Simulation summary

When B on Ga's site next to In on Ga's site in wurtzite GaN (P63mc) (charge 0, C1 symmetry, local vibrational mode: the 5th highest of 7 found about its light atoms, in a phonon gap) is calculated with r2SCAN (remark: its lab check passed, but had no case like this; the defect has a further local mode, which wasn't calculated), the harmonic vibrational frequency shift on substituting ¹⁰B for the defect's ¹¹B is 4.4 cm-1.